Calculated properties

With DFT-HSE06, we obtain for Hf2Pt2SnGe (No. 6) a calculated band gap of 1.3 eV. Calculations on the 193Ir Mössbauer resonance in La2Ir2Pt2P3 (No. 119) with DFT-r2SCAN yield an isomer shift against Ir metal (Ir) of -0.66 mm/s.